{"formula": "rhodium aluminide (RhAl)", "sg": "No. 221", "case": "pure shear stress on the (110) plane in the [1-11] direction", "xc": "r2SCAN", "minimum eigenvalue of the acoustic tensor at 24.5% shear strain [GPa]": 18.3}